Computed values

Calculations on ordered W0.5Mo0.5Se3 in No. 156 with DFT-PBEsol yield a formation energy of 0.17 eV/atom. Calculations on ordered Sn0.5Si2.5N4 in No. 216 with GFN1-xTB (tight binding) yield a K0 of 201 GPa. Calculations on zinc aluminum selenide (ZnAl2Se4) in No. 166 with r2SCAN+rVV10 yield a directionally averaged hole effective mass (harmonic mean) of 0.682 m_0. With DFT-r2SCAN, we obtain for scandium(III) sulfide (Sc2S3) in No. 70 (ε_[001] = +1.6%, uniaxial) an atomic volume of 21.5 A^3/atom. With DFT-PBEsol, we obtain for MnFe2Co4Ni2 in No. 156 (remark: doubtful) a net magnetic moment μ of 1.11 μB/atom. Calculations on ThCuPO in No. 129 (under biaxial strain of +1% in the (110) plane) with DFT-PBEsol yield a spectral reflectance at 589 nm of 43.74 %, a refractive index at a wavelength of 589 nm of 4.397, an imaginary part of the refractive index at 589 nm of 1.461, a refractive index at a wavelength of 193 nm of 2.392 and an imaginary part of the refractive index at 193 nm of 2.275. Calculations on LaScPd2InGa in No. 8 with r2SCAN-L (remark: doubtful: it includes the strain energy of another functional's geometry) yield a total-energy difference E − E(ordered P2/m) of 6.237 meV per atom. With MS2, we obtain for a two-dimensional structure of TaReS2Se2 (remark: doubtful) an electron affinity of 4.62 eV. Calculations on TiBrI2 in Ama2 (+1% uniaxial strain along [010]) with r2SCAN+D3(BJ) yield an atomic volume of 34.6 A^3/atom. With DFT-PBEsol, we obtain for Pd3Ga in Pm-3m a K0 of 190 GPa. Calculations on tantalum pentoxide (Ta2O5) in No. 65 (sheared by +3.6% between the [001] and [100] axes) with DFT-HSE06 yield a mean NN distance of 1.931 angstrom, a minimum distance from Ta to its nearest neighbors of 1.897 angstrom and a maximum first-shell bond length around tantalum of 2.197 angstrom. With DFT-r2SCAN, we obtain for Co3RuAl4 in Im-3m a computed E_gap of 0.00 eV. With PET-OMAD-S (machine-learned potential), we obtain for CaTaN2 in No. 141 (remark: without LO-TO splitting) an ω_max(Γ) of 605 cm-1. With DFT-PBEsol, we obtain for Mn3Fe in No. 194 an atomic volume of 10.2 A^3/atom. With PET-OMat-S (machine-learned potential), we obtain for In2Au2Sn3 in No. 139 (ε_[010] = +1.5%, uniaxial) an atomic volume of 24.7 A^3/atom. Calculations on NbGe2 in I4/mmm (-1.5% biaxial strain in the (001) plane) with DFT-PBEsol yield a computed E_gap of 0.00 eV. Experimentally, unstrained NbGe2 (CrSi2 type, P6222) has a band gap of 0 eV (metallic, no gap). With DFT-PBEsol, we obtain for Y2Ga2Se in No. 166 (under biaxial strain of +3% in the (0001) plane) an electronic DOS in a window of about ±0.2 eV centered on the Fermi energy of 0.269 states/eV per atom, an energy difference ΔE with respect to the unstrained lattice of 19.44 meV per atom and a mean in-plane stress σ∥ (positive = tensile) of 4.713 GPa. Calculations on CaRh3Ge2 in No. 191 (ε = -3% along [0001], all other strain components zero) with DFT-r2SCAN (remark: doubtful: the k-mesh, or the interpolation on it, may be too coarse) yield an electronic DOS in a window of about ±0.2 eV centered on the Fermi energy of 0.284 states/eV per atom. Calculations on Cu2ZnSiS3Te in No. 38 (Cm site ordering, fraction of unlike pairs = 42%) with DFT-PBEsol yield an electron effective mass m* of 0.18 m_0. Calculations on Li4MnNiGe2S8 in No. 38 with DFT-PBEsol yield a volumetric mass density of 2.921 g/cm^3, a mean NN distance of 2.274 angstrom, a lattice parameter a of 7.478 angstrom, a b of 7.450 angstrom, a unit cell dimension c of 11.08 angstrom and a mean distance d_avg of the 4 nearest atoms from the Li site of 2.386 angstrom. Calculations on Nb2Mo2Cr6CoNi in No. 10 with r2SCAN+rVV10 yield an atomic volume of 12.9 A^3/atom. With DFT-r2SCAN, we obtain for Fe7Al in No. 139 (under biaxial strain of +3.6% in the (001) plane) a net magnetic moment μ of 2.25 μB/atom. With DFT (LDA), we obtain for LaLuMn2Al6 in Fm-3m a K0 of 98 GPa. With DFT-PBEsol, we obtain for cesium vanadium trichloride (CsVCl3) in No. 194 (under biaxial strain of +0.5% in the (0001) plane) (remark: doubtful: the run may have ended in a false, metastable or unconverged electronic or spin state) a net magnetic moment μ of 0.45 μB/atom.